DFT results

According to DFT-PBEsol, ZrVC (R3m) has a Debye temperature derived from elastic moduli of 433.8 K.
According to DFT-PBEsol, CdBeSSe (P3m1) has a Debye temperature derived from elastic moduli of 282.7 K.
At the PET-OMAD-S (machine-learned potential) level, CuAu-I Al0.5Ga0.5As shows a Debye temperature derived from elastic moduli of 333.4 K.
According to DFT-PBEsol, α-Zr2N2S has a Debye temperature derived from elastic moduli of 529.3 K.